Calculations on the reaction O-SiCl3* + H2O2 → O-SiCl2(OOH)* + HCl (co-reactant's ligand exchange; following O-H* + SiCl4 → O-SiCl3* + HCl; the grafted Si is bonded to one O of the surface) on α-cristobalite SiO2(101) with 4.9 single silanols per nm² (1.63 nm² cell) with transition-state theory on HSE06-D3(BJ)//r2SCAN+rVV10 (remark: r2SCAN+rVV10 missed its lab check on barriers) yield a log10 of the barrier-crossing rate in s⁻¹ per vacant site from the gas phase at 100 °C and 1 Torr of -4.1, a log10 of the barrier-crossing rate in s⁻¹ per vacant site from the gas phase at 200 °C and 1 Torr of -3.3, a log10 of the barrier-crossing rate in s⁻¹ per vacant site from the gas phase at 300 °C and 1 Torr of -2.8, a log10 of the barrier-crossing rate in s⁻¹ per vacant site from the gas phase at 400 °C and 1 Torr of -2.4, a log10 k for the surface reaction of the adsorbed reactant (k in s⁻¹, 100 °C) of -0.6 and a log10 k for the surface reaction of the adsorbed reactant (k in s⁻¹, 200 °C) of 1.7.
Calculations on the etch step Br2(g) → Br (held as an anion, near the surface but with no covalent bond to it) + Br (on the site's own Si and its neighbour Si), with the surface's Si-Si (the named bond) parted (the first reaction of Br2 near the Si-Si chain bond of (*Si)(*SiH)SiBr2; once the site has reacted with 1 HBr) on Si(110) surface with each topmost Si atom bonded to one H atom (1.25 nm² cell) with transition-state theory on r2SCAN+rVV10 (remark: this method missed its lab check on barriers; another bond may react more easily) yield a log₁₀ of the barrier-crossing rate (s⁻¹ per free site) from the gas phase at 25 °C and 1 Torr of -1.6, a log₁₀ of the barrier-crossing rate (s⁻¹ per free site) from the gas phase at 250 °C and 1 Torr of 0.0, a log₁₀ of the barrier-crossing rate (s⁻¹ per free site) from the gas phase at 600 °C and 1 Torr of 1.0, a log₁₀ of the surface reaction rate constant k (s⁻¹) from the adsorbed state at 25 °C of 3.0, a log₁₀ of the surface reaction rate constant k (s⁻¹) from the adsorbed state at 250 °C of 7.1 and a log₁₀ of the surface reaction rate constant k (s⁻¹) from the adsorbed state at 600 °C of 9.2.
With transition-state theory on rev-vdW-DF2//r2SCAN+rVV10, we obtain for the etch step *Ga + *AsH2 + HBr(g) → *Ga-Br + AsH3(g) (HBr turning AsH2 into AsH3; once the site has reacted with 2 HBr) on bare GaAs(110) (1.35 nm² cell) (remark: not checked against measurements; the barrier may be largely the molecule's release from another site) a log₁₀ of the barrier-crossing rate (s⁻¹ per free site) from the gas phase at 250 °C and 1 Torr of 4.3, a log₁₀ of the barrier-crossing rate (s⁻¹ per free site) from the gas phase at 600 °C and 1 Torr of 3.6, a log₁₀ of the surface reaction rate constant k (s⁻¹) from the adsorbed state at 25 °C of 5.4, a log₁₀ of the surface reaction rate constant k (s⁻¹) from the adsorbed state at 250 °C of 8.3 and a log₁₀ of the surface reaction rate constant k (s⁻¹) from the adsorbed state at 600 °C of 9.9.
Calculations on the etch step (*Ge)2(*GeH)Ge(OH) + H2O(g) → (*Ge)(*GeH)Ge(OH)2 + *GeH (H2O breaking the Ge-Ge back bond) on Ge(100)-(2×1) surface with one OH and one H per dimer (all OH on the same side of the dimer row) (at the Ge that starts bonded to O at 1.80, Ge at 2.44, Ge at 2.45 and Ge at 2.52 Å, whose 2.45 Å bond breaks, 1.28 nm² cell) with transition-state theory on rev-vdW-DF2//r2SCAN+rVV10 (remark: r2SCAN+rVV10 missed its lab check on barriers) yield a log₁₀ of the barrier-crossing rate (s⁻¹ per free site) from the gas phase at 250 °C and 1 Torr of -5.8, a log₁₀ of the barrier-crossing rate (s⁻¹ per free site) from the gas phase at 600 °C and 1 Torr of -2.5, a log₁₀ of the surface reaction rate constant k (s⁻¹) from the adsorbed state at 25 °C of -12.2, a log₁₀ of the surface reaction rate constant k (s⁻¹) from the adsorbed state at 250 °C of -1.7 and a log₁₀ of the surface reaction rate constant k (s⁻¹) from the adsorbed state at 600 °C of 3.9.
With transition-state theory on HSE06-D3(BJ)//r2SCAN+rVV10, we obtain for the reaction CoCp(CO)2 → Co(C5H5)(CO)* + CO (neutral ligand's displacement) on hydroxylated HfO2 (monoclinic) (-111), 2.3 terminal + 2.3 bridging OH/nm^2 (1.31 nm² cell) (remark: not checked against measurements; a spin crossing wasn't calculated; its electronic state is in doubt; the barrier may be largely the molecule's release from another site; the products lie above the transition state) a log10 r (r in s⁻¹ per free site), from the gas phase at 1 Torr and 100 °C of -3.0, a log10 r (r in s⁻¹ per free site), from the gas phase at 1 Torr and 200 °C of -2.2, a log10 r (r in s⁻¹ per free site), from the gas phase at 1 Torr and 300 °C of -1.7, a log10 r (r in s⁻¹ per free site), from the gas phase at 1 Torr and 400 °C of -1.3, a log10 k (s⁻¹) for barrier crossing from the adsorbed state, 100 °C of -2.7 and a log10 k (s⁻¹) for barrier crossing from the adsorbed state, 200 °C of 0.9.
With transition-state theory on RPBE//r2SCAN+rVV10, we obtain for the reaction HCl(g) → Cl* + H* (dissociative adsorption) at the two atoms of one dimer (bare As and bare As) on clean AlAs(001)-c(4×4)β surface (the dimer is the middle one of its block, 1.28 nm² cell) (remark: r2SCAN+rVV10 missed its lab check on barriers) a log10 of the barrier-crossing rate in s⁻¹ per vacant site from the gas phase at 400 °C and 1 Torr of -4.9, a log10 of the barrier-crossing rate in s⁻¹ per vacant site from the gas phase at 550 °C and 1 Torr of -3.3 and a log10 of the barrier-crossing rate in s⁻¹ per vacant site from the gas phase at 700 °C and 1 Torr of -2.3.
With transition-state theory on RPBE//r2SCAN+rVV10, we obtain for the reaction N-AlMeCl* + NH2 → N-AlMe(NH2)* + Cl (ligand's substitution by a radical; following N-H* + AlMe2Cl → N-AlMeCl* + CH4; the grafted Al is bonded to one N and one NH2 of the surface) on NH2/H-terminated AlN(10-10) (one NH2 per surface Al, one H per surface N) (0.93 nm² cell) (remark: not checked against measurements; the products lie above the transition state) a log10 of the barrier-crossing rate in s⁻¹ per vacant site from the gas phase at 100 °C and 1 Torr of -9.7, a log10 of the barrier-crossing rate in s⁻¹ per vacant site from the gas phase at 200 °C and 1 Torr of -7.3, a log10 of the barrier-crossing rate in s⁻¹ per vacant site from the gas phase at 300 °C and 1 Torr of -5.6 and a log10 of the barrier-crossing rate in s⁻¹ per vacant site from the gas phase at 400 °C and 1 Torr of -4.5.
Calculations on the reaction SiH4(g) → SiH3* + H* (dissociative adsorption; SiH3 goes to the P atom and H to the In atom) at two top atoms that face each other across a trough (bare In and bare P) on clean InP(110) (1.47 nm² cell) with transition-state theory on r2SCAN+rVV10 (remark: this method missed its lab check on barriers) yield a log10 of the barrier-crossing rate in s⁻¹ per vacant site from the gas phase at 400 °C and 1 Torr of 1.5, a log10 of the barrier-crossing rate in s⁻¹ per vacant site from the gas phase at 550 °C and 1 Torr of 1.7, a log10 of the barrier-crossing rate in s⁻¹ per vacant site from the gas phase at 700 °C and 1 Torr of 1.8, a log10 k for the surface reaction of the adsorbed reactant (k in s⁻¹, 400 °C) of 8.0, a log10 k for the surface reaction of the adsorbed reactant (k in s⁻¹, 550 °C) of 8.5 and a log10 k for the surface reaction of the adsorbed reactant (k in s⁻¹, 700 °C) of 8.8.
With transition-state theory on RPBE//r2SCAN+rVV10, we obtain for the ligand transfer F* + In(CH3)3 → CH3* + InF(CH3)2, which hands CH3 to a top Hf atom (originally bonded to 6 F) on (100) HfF4 surface (1.52 nm² cell) (remark: r2SCAN+rVV10 missed its lab check on barriers; the products lie above the transition state) a log10 r (r in s⁻¹ per free site) from the gas phase at 1 Torr, 250 °C of -7.9 and a log10 r (r in s⁻¹ per free site) from the gas phase at 1 Torr, 350 °C of -6.8.
With transition-state theory on rev-vdW-DF2//r2SCAN+rVV10, we obtain for the etch step (*N)SiF3 + CHF3(g) → *N(CHF2) + SiF4(g) (CHF3 breaking the last Si-N back bond; once the site has reacted with 2 HF) on amorphous Si3N4 with 4.3 F and 4.3 NH per nm² (at the Si that starts bonded to F at 1.57, F at 1.58, F at 1.58 and N at 1.67 Å, whose 1.67 Å bond breaks, 1.16 nm² cell) (remark: r2SCAN+rVV10 missed its lab check on barriers; its edge-sharing tetrahedra may be unusually reactive; one patch of a glass that a learned potential made; one site of one small amorphous model; the surface is metastable, as it has a lower form) a log₁₀ of the barrier-crossing rate (s⁻¹ per free site) from the gas phase at 25 °C and 1 Torr of -38.0, a log₁₀ of the barrier-crossing rate (s⁻¹ per free site) from the gas phase at 250 °C and 1 Torr of -21.4, a log₁₀ of the barrier-crossing rate (s⁻¹ per free site) from the gas phase at 600 °C and 1 Torr of -12.4, a log₁₀ of the surface reaction rate constant k (s⁻¹) from the adsorbed state at 25 °C of -33.0, a log₁₀ of the surface reaction rate constant k (s⁻¹) from the adsorbed state at 250 °C of -14.2 and a log₁₀ of the surface reaction rate constant k (s⁻¹) from the adsorbed state at 600 °C of -4.1.
Calculations on the reaction NH3(g) + CH3* → NH2* + CH4(g) (exchange with a surface group; the molecule's H atom bonds to the surface group's C atom, and the rest of the molecule stays on the surface) at a surface In atom next to N on otherwise adsorbate-free GaN(10-10) surface (a neighbouring N bears H, 1.32 nm² cell) with transition-state theory on ωB97M-V//r2SCAN+rVV10 (remark: not checked against measurements) yield a log10 r (r in s⁻¹ per free site), from the gas phase at 1 Torr and 700 °C of 0.6, a log10 r (r in s⁻¹ per free site), from the gas phase at 1 Torr and 900 °C of 0.8, a log10 r (r in s⁻¹ per free site), from the gas phase at 1 Torr and 1100 °C of 1.0, a log10 k (s⁻¹) for barrier crossing from the adsorbed state, 700 °C of 4.5, a log10 k (s⁻¹) for barrier crossing from the adsorbed state, 900 °C of 6.0 and a log10 k (s⁻¹) for barrier crossing from the adsorbed state, 1100 °C of 7.0.
With transition-state theory on RPBE//r2SCAN+rVV10, we obtain for the reaction SiH3Cl(g) → SiH2Cl* + H* (dissociative adsorption; SiH2Cl goes to the Ge atom and H to the Sn atom) at the two atoms of one dimer (bare Ge and bare Sn) on hydrogen-passivated (2×1) reconstruction of the germanium (001) surface, outside the reaction site (2.56 nm² cell) (remark: r2SCAN+rVV10 missed its lab check on barriers) a log10 r (r in s⁻¹ per free site), from the gas phase at 1 Torr and 300 °C of -6.8, a log10 r (r in s⁻¹ per free site), from the gas phase at 1 Torr and 400 °C of -5.5 and a log10 r (r in s⁻¹ per free site), from the gas phase at 1 Torr and 500 °C of -4.5.
With transition-state theory on r2SCAN+rVV10, we obtain for the reaction OH* + H2O2 → OOH* + H2O (surface group's replacement) on a-InGaZnO4 at a surface coverage of 6.9 OH/nm² (1.16 nm² cell) (remark: not checked against measurements; a higher saddle may lie on the way; one patch of a glass that a learned potential made; the products lie above the transition state) a log10 of the barrier-crossing rate in s⁻¹ per vacant site from the gas phase at 400 °C and 1 Torr of 4.5, a log10 k for the surface reaction of the adsorbed reactant (k in s⁻¹, 100 °C) of 3.4, a log10 k for the surface reaction of the adsorbed reactant (k in s⁻¹, 200 °C) of 5.2, a log10 k for the surface reaction of the adsorbed reactant (k in s⁻¹, 300 °C) of 6.3 and a log10 k for the surface reaction of the adsorbed reactant (k in s⁻¹, 400 °C) of 7.1.
Calculations on the reaction O-GaCl2* + H2O → O-GaCl(OH)* + HCl (co-reactant's ligand exchange; following O-H* + GaCl3 → O-GaCl2* + HCl; the grafted Ga is bonded to one O and two OH of the surface) on OH-terminated β-Ga2O3(010) with 5.8 terminal OH/nm² plus 5.8 bridging OH/nm² (1.37 nm² cell) with transition-state theory on r2SCAN+rVV10 (remark: this method missed its lab check on barriers; the barrier may be largely the molecule's release from another site; the saddle may be that of another motion) yield a log10 r (r in s⁻¹ per free site), from the gas phase at 1 Torr and 200 °C of -2.6, a log10 r (r in s⁻¹ per free site), from the gas phase at 1 Torr and 300 °C of -1.9, a log10 r (r in s⁻¹ per free site), from the gas phase at 1 Torr and 400 °C of -1.5, a log10 k (s⁻¹) for barrier crossing from the adsorbed state, 100 °C of -4.4, a log10 k (s⁻¹) for barrier crossing from the adsorbed state, 200 °C of -0.9 and a log10 k (s⁻¹) for barrier crossing from the adsorbed state, 300 °C of 1.3.
With transition-state theory on HSE06-D3(BJ)//r2SCAN+rVV10, we obtain for the etch step CF3I(g) → CF3 (on 1 O and 2 Sr) + I (on 2 Sr), with the surface's Ti-O, Sr-O and Sr-O parted (CF3I breaking its C-I bond) on bare tetragonal SrTiO3(001), SrO-ended (1.21 nm² cell) (remark: not checked against measurements) a log10 r (r in s⁻¹ per free site) from the gas phase at 1 Torr, 250 °C of -7.5, a log10 r (r in s⁻¹ per free site) from the gas phase at 1 Torr, 600 °C of -3.6, a log10 k (k in s⁻¹) at 25 °C, starting from the adsorbed state of -20.6, a log10 k (k in s⁻¹) at 250 °C, starting from the adsorbed state of -6.2 and a log10 k (k in s⁻¹) at 600 °C, starting from the adsorbed state of 1.4.
With transition-state theory on ωB97M-V//r2SCAN+rVV10, we obtain for the ligand transfer F* + B(CH3)3 → CH3* + BF(CH3)2, which hands CH3 to a top Zr atom (originally bonded to 6 F) on beta-ZrF4 (100) (1.54 nm² cell) (remark: r2SCAN+rVV10 missed its lab check on barriers; a lower path may exist; the products lie above the transition state) a log10 r (r in s⁻¹ per free site) from the gas phase at 1 Torr, 150 °C of -3.2, a log10 r (r in s⁻¹ per free site) from the gas phase at 1 Torr, 250 °C of -2.7, a log10 r (r in s⁻¹ per free site) from the gas phase at 1 Torr, 350 °C of -2.4, a log10 k (k in s⁻¹) at 150 °C, starting from the adsorbed state of 5.0, a log10 k (k in s⁻¹) at 250 °C, starting from the adsorbed state of 6.1 and a log10 k (k in s⁻¹) at 350 °C, starting from the adsorbed state of 6.8.
With transition-state theory on rev-vdW-DF2//r2SCAN+rVV10, we obtain for the reaction H2(g) + C2H5* → H* + C2H6(g) (exchange with a surface group; the molecule's H atom bonds to the surface group's C atom, and the rest of the molecule stays on the surface) at a surface In atom on otherwise H-covered InN(0001) (H on three top atoms in four, a neighbouring In bears H, 1.30 nm² cell) (remark: not checked against measurements) a log10 r (r in s⁻¹ per free site), from the gas phase at 1 Torr and 400 °C of -3.0, a log10 r (r in s⁻¹ per free site), from the gas phase at 1 Torr and 550 °C of -1.8 and a log10 r (r in s⁻¹ per free site), from the gas phase at 1 Torr and 700 °C of -0.9.
Calculations on the ligand transfer F* + SiF3Cl → Cl* + SiF4, which hands Cl to a top Zn atom (originally bonded to 4 F and 1 O) on fluorinated hexagonal wurtzite (P6_3mc) ZnO(10-10) with 11.9 F/nm² (1.34 nm² cell) with transition-state theory on RPBE//r2SCAN+rVV10 (remark: r2SCAN+rVV10 missed its lab check on barriers; a higher saddle may lie on the way; other bonds change too; the saddle covers only a later part of the step; the saddle may be that of another motion; the surface is metastable, as it has a lower form) yield a log10 r (r in s⁻¹ per free site) from the gas phase at 1 Torr, 150 °C of -24.1, a log10 r (r in s⁻¹ per free site) from the gas phase at 1 Torr, 250 °C of -19.7 and a log10 r (r in s⁻¹ per free site) from the gas phase at 1 Torr, 350 °C of -16.7.
With transition-state theory on HSE06-D3(BJ)//r2SCAN+rVV10, we obtain for the etch step NF3(g) → F (on 1 Ga) + NF2 (on 1 Sb) (NF3 breaking its N-F bond) on bare GaSb(110) (1.58 nm² cell) (remark: not checked against measurements) a log₁₀ of the barrier-crossing rate (s⁻¹ per free site) from the gas phase at 25 °C and 1 Torr of -0.4, a log₁₀ of the barrier-crossing rate (s⁻¹ per free site) from the gas phase at 250 °C and 1 Torr of 0.9, a log₁₀ of the barrier-crossing rate (s⁻¹ per free site) from the gas phase at 600 °C and 1 Torr of 1.8, a log₁₀ of the surface reaction rate constant k (s⁻¹) from the adsorbed state at 25 °C of 7.8 and a log₁₀ of the surface reaction rate constant k (s⁻¹) from the adsorbed state at 250 °C of 9.7.
Calculations on the ligand transfer F* + HI → I* + HF, which hands I to a top Al atom (originally bonded to 2 O and 2 F) on amorphous Al2O3 with 7.2 F per nm² (1.11 nm² cell) with transition-state theory on rev-vdW-DF2//r2SCAN+rVV10 (remark: r2SCAN+rVV10 missed its lab check on barriers; a lower path may exist; one patch of a glass that a learned potential made; the barrier may be largely the molecule's release from another site; the surface is metastable, as it has a lower form) yield a log10 r (r in s⁻¹ per free site) from the gas phase at 1 Torr, 150 °C of -1.4, a log10 r (r in s⁻¹ per free site) from the gas phase at 1 Torr, 250 °C of -0.7, a log10 r (r in s⁻¹ per free site) from the gas phase at 1 Torr, 350 °C of -0.2, a log10 k (k in s⁻¹) at 150 °C, starting from the adsorbed state of 3.0, a log10 k (k in s⁻¹) at 250 °C, starting from the adsorbed state of 4.8 and a log10 k (k in s⁻¹) at 350 °C, starting from the adsorbed state of 6.0.
Calculations on the reaction NH3(g) + C2H5* → NH2* + C2H6(g) (exchange with a surface group; the molecule's H atom bonds to the surface group's C atom, and the rest of the molecule stays on the surface) at a surface Ga atom on otherwise adsorbate-free GaN(11-20) surface (a neighbouring N bears H, 1.14 nm² cell) with transition-state theory on HSE06-D3(BJ)//r2SCAN+rVV10 (remark: not checked against measurements; the barrier may be largely the molecule's release from another site; the products lie above the transition state) yield a log10 r (r in s⁻¹ per free site), from the gas phase at 1 Torr and 700 °C of 1.8, a log10 r (r in s⁻¹ per free site), from the gas phase at 1 Torr and 900 °C of 2.0 and a log10 r (r in s⁻¹ per free site), from the gas phase at 1 Torr and 1100 °C of 2.1.
With transition-state theory on ωB97M-V//r2SCAN+rVV10, we obtain for the ligand transfer O* + CF4 → O-CF3* + F*, which hands F to a top Mg atom (originally bonded to 5 O) on bare MgO(100) (1.41 nm² cell) (remark: not checked against measurements) a log10 r (r in s⁻¹ per free site) from the gas phase at 1 Torr, 150 °C of -25.8, a log10 r (r in s⁻¹ per free site) from the gas phase at 1 Torr, 250 °C of -20.5, a log10 r (r in s⁻¹ per free site) from the gas phase at 1 Torr, 350 °C of -16.9, a log10 k (k in s⁻¹) at 150 °C, starting from the adsorbed state of -18.3, a log10 k (k in s⁻¹) at 250 °C, starting from the adsorbed state of -12.6 and a log10 k (k in s⁻¹) at 350 °C, starting from the adsorbed state of -8.7.
With transition-state theory on RPBE//r2SCAN+rVV10, we obtain for the reaction SiH3(g) + H* → SiH4(g) (abstraction by a radical) at a surface C atom on H-covered diamond(110) (1.07 nm² cell) (remark: r2SCAN+rVV10 missed its lab check on barriers) a log10 r (r in s⁻¹ per free site), from the gas phase at 1 Torr and 700 °C of 1.2, a log10 r (r in s⁻¹ per free site), from the gas phase at 1 Torr and 900 °C of 1.8 and a log10 r (r in s⁻¹ per free site), from the gas phase at 1 Torr and 1100 °C of 2.3.
Calculations on the reaction W(CO)6 → W(CO)5* + CO* (dissociative adsorption) on bare Al(111) (1.10 nm² cell) with transition-state theory on RPBE//r2SCAN+rVV10 (remark: r2SCAN+rVV10 missed its lab check on barriers) yield a log10 r (r in s⁻¹ per free site), from the gas phase at 1 Torr and 100 °C of -21.8, a log10 r (r in s⁻¹ per free site), from the gas phase at 1 Torr and 200 °C of -17.5, a log10 r (r in s⁻¹ per free site), from the gas phase at 1 Torr and 300 °C of -14.6 and a log10 r (r in s⁻¹ per free site), from the gas phase at 1 Torr and 400 °C of -12.5.
With transition-state theory on HSE06-D3(BJ)//r2SCAN+rVV10, we obtain for the etch step CH2F2(g) → CH2F (on 1 O and 1 Zr) + F (on 2 Zr), with the surface's Zr-O parted (CH2F2 breaking its C-F bond) on clean m-ZrO2(001) (1.07 nm² cell) (remark: not checked against measurements; the surface is metastable, as it has a lower form) a log10 r (r in s⁻¹ per free site) from the gas phase at 1 Torr, 25 °C of -10.4, a log10 r (r in s⁻¹ per free site) from the gas phase at 1 Torr, 250 °C of -5.4, a log10 r (r in s⁻¹ per free site) from the gas phase at 1 Torr, 600 °C of -2.4, a log10 k (k in s⁻¹) at 25 °C, starting from the adsorbed state of -9.0, a log10 k (k in s⁻¹) at 250 °C, starting from the adsorbed state of 0.2 and a log10 k (k in s⁻¹) at 600 °C, starting from the adsorbed state of 5.1.
Calculations on the ligand transfer F* + TiCl4 → Cl* + TiFCl3, which hands Cl to a top Sn atom (originally bonded to 6 F; already with 2 Cl in place of as many F) on (001) SnF4 surface (1.65 nm² cell) with transition-state theory on RPBE//r2SCAN+rVV10 (remark: r2SCAN+rVV10 missed its lab check on barriers; a higher saddle may lie on the way; a lower path may exist) yield a log10 r (r in s⁻¹ per free site) from the gas phase at 1 Torr, 150 °C of -13.0, a log10 r (r in s⁻¹ per free site) from the gas phase at 1 Torr, 250 °C of -10.6 and a log10 r (r in s⁻¹ per free site) from the gas phase at 1 Torr, 350 °C of -8.9.
Calculations on the ligand transfer F* + SiBr4 → Br* + SiFBr3, which hands Br to a top Sc atom (originally bonded to 5 F) on 5-fold site on the ScF3(100) surface (1.62 nm² cell) with transition-state theory on rev-vdW-DF2//r2SCAN+rVV10 (remark: r2SCAN+rVV10 missed its lab check on barriers) yield a log10 r (r in s⁻¹ per free site) from the gas phase at 1 Torr, 150 °C of 2.5, a log10 r (r in s⁻¹ per free site) from the gas phase at 1 Torr, 250 °C of 2.0, a log10 r (r in s⁻¹ per free site) from the gas phase at 1 Torr, 350 °C of 1.7, a log10 k (k in s⁻¹) at 150 °C, starting from the adsorbed state of 8.9, a log10 k (k in s⁻¹) at 250 °C, starting from the adsorbed state of 9.5 and a log10 k (k in s⁻¹) at 350 °C, starting from the adsorbed state of 9.9.
With transition-state theory on r2SCAN+rVV10, we obtain for the reaction Al(CH3)3(g) → Al(CH3)2* + CH3* (dissociative adsorption; Al(CH3)2 goes to the Sb atom and CH3 to the In atom) at two bonded surface atoms (bare In and bare Sb) on clean InSb(110) surface (1.80 nm² cell) (remark: this method missed its lab check on barriers) a log10 r (r in s⁻¹ per free site), from the gas phase at 1 Torr and 300 °C of 2.6, a log10 r (r in s⁻¹ per free site), from the gas phase at 1 Torr and 400 °C of 2.2, a log10 r (r in s⁻¹ per free site), from the gas phase at 1 Torr and 500 °C of 2.0, a log10 k (s⁻¹) for barrier crossing from the adsorbed state, 300 °C of 8.9, a log10 k (s⁻¹) for barrier crossing from the adsorbed state, 400 °C of 9.5 and a log10 k (s⁻¹) for barrier crossing from the adsorbed state, 500 °C of 9.9.